We ran r2SCAN+rVV10 on wurtzite-type AlN with gadolinium substituted on 8.33% of the cation sites (uniform switching path through layered-hexagonal, (0001) film, ε_biax = +1%, one quasirandom Al44Gd4N48 cell) (remark: not checked against measurements) and found that its energy barrier for polarization reversal is 354.1 meV per formula unit and its energy offset of the reversed-polarization state from the starting state, without dopant migration is 0.7 meV per formula unit.
When wurtzite-structure AlN ((0001) film biaxially strained by +2%, P reversal in 48 f.u., lowest path found, path unconstrained) is calculated with r2SCAN+rVV10 (remark: not checked against measurements), the energy barrier for polarization reversal is 86.8 meV per formula unit.
We ran HSE06 on r2SCAN+rVV10 geometries on wurtzite GaN:Si with 6.25% cation-site substitution and 2.08% of cation sites vacant for charge compensation (stress-free, one Ga44Si3N48 SQS, most favourable unconstrained ferroelectric reversal path identified in a cell of 48 f.u.) (remark: not checked against measurements) and found that its energy barrier for polarization reversal is 88.8 meV per formula unit.
We ran r²SCAN on Mg-substituted polar orthorhombic HfO2 with Mg on 3.12% of cation sites and 1.56% of the O sites vacant to compensate it ((111) film, in-plane biaxial strain +3%, a single quasi-random Hf31MgO63 configuration, best (lowest) unconstrained path found for reversing P in 32 f.u.) (remark: not checked against measurements) and found that its energy barrier for polarization reversal is 18.6 meV per formula unit.
We ran r2SCAN+rVV10 on wurtzite GaN with Sc on 33.3% of the cation sites ((0001) film at +2% biaxial strain, one quasi-random Ga32Sc16N48 cell, uniform polarization reversal through the layered hexagonal structure) (remark: not checked against measurements) and found that its energy barrier for polarization reversal is 217.4 meV per formula unit and its energy offset of the reversed-polarization state from the starting state, without dopant migration is 0.7 meV per formula unit.
We ran PBEsol on polar Pca2₁ orthorhombic ZrO2 ((111)-oriented layer strained biaxially by -3%, whole-crystal polarization flip where former spacer layers turn polar and former polar layers turn into spacers) (remark: not checked against measurements) and found that its energy barrier for polarization reversal is 20.9 meV per formula unit and its c-axis spontaneous polarization, half the polarization change on switching is 60.5 μC/cm².
When wurtzite AlN with Gd on 33.3% of the cation sites ((0001) film at +2% biaxial strain, one quasi-random Al32Gd16N48 cell, lowest unconstrained path found for polarization reversal in 48 formula units) is calculated with LDA (remark: not checked against measurements), the energy barrier for polarization reversal is 36.7 meV per formula unit.
We ran LDA on wurtzite-type GaN with scandium substituted on 37.5% of the cation sites (cell relaxed to zero stress, single Ga30Sc18N48 SQS, all units switched together via the layered hexagonal phase) (remark: not checked against measurements) and found that its energy barrier for polarization reversal is 145.9 meV per formula unit and its energy offset of the reversed-polarization state from the starting state, without dopant migration is -0.8 meV per formula unit.
We ran PBEsol on Sc-substituted polar orthorhombic ZrO2 with Sc on 6.25% of cation sites and 1.56% of the O sites vacant to compensate it ((001) thin film, in-plane biaxial strain -3%, one Zr30Sc2O63 quasirandom supercell, homogeneous ferroelectric switching along the polar/spacer layer-exchange path) (remark: not checked against measurements) and found that its energy barrier for polarization reversal is 38.5 meV per formula unit, its energy offset of the reversed-polarization state from the starting state, without dopant migration is 19.9 meV per formula unit and its c-axis spontaneous polarization, half the polarization change on switching is 58.3 μC/cm².
We ran r2SCAN+rVV10 on Ca-substituted polar orthorhombic HfO2 with Ca on 3.12% of cation sites and 1.56% of the O sites vacant to compensate it (film orientation (001), biaxial strain +1%, one Hf31CaO63 SQS, switching path: uniform, via Pbcm, oxygen through the cation planes) (remark: not checked against measurements) and found that its energy barrier for polarization reversal is 167.5 meV per formula unit, its energy offset of the reversed-polarization state from the starting state, without dopant migration is -0.1 meV per formula unit and its c-axis spontaneous polarization, half the polarization change on switching is 67.5 μC/cm².
We ran r2SCAN+rVV10 on Pb-substituted polar orthorhombic ZrO2 with Pb on 3.12% of cation sites and 1.56% of the O sites vacant to compensate it (zero external stress, one special quasi-random Zr31PbO63 cell, domain-wall-free switching with interchange of the spacer and polar layers) (remark: not checked against measurements) and found that its energy barrier for polarization reversal is 49.7 meV per formula unit, its energy offset of the reversed-polarization state from the starting state, without dopant migration is 26.1 meV per formula unit and its c-axis spontaneous polarization, half the polarization change on switching is 49.6 μC/cm².
We ran PBEsol on polar orthorhombic (Pca21) Hf0.5Zr0.5O2 with Ge on 6.25% of the cation sites ((001) film at -1% biaxial strain, one quasi-random Hf15Zr15Ge2O64 cell, uniform polarization reversal with oxygen crossing the cation planes, through Pbcm) (remark: not checked against measurements) and found that its energy barrier for polarization reversal is 150.8 meV per formula unit, its energy offset of the reversed-polarization state from the starting state, without dopant migration is 1.1 meV per formula unit and its c-axis spontaneous polarization, half the polarization change on switching is 74.7 μC/cm².